Computed values

We ran LC-ωPBE + transition-state theory with a kT/h prefactor on a silicon dangling bond with two O back-bonds and one Si back-bond near the SiO2/Si(111) interface (1.4 Å into the amorphous SiO2 from interface 1, total charge 0, reaction: Si• + HCl → Si-Cl + H) (remark: one path at one site in one model; the released atom ends up bonded, not free; an end point may not be fully relaxed; more than one step, with one saddle converged; not checked against measurements) and found that its log10 of the zero-point-corrected reverse rate per second (at 125 °C) is -7.0 and its log10 of the zero-point-corrected reverse rate per second (at 400 °C) is 1.4.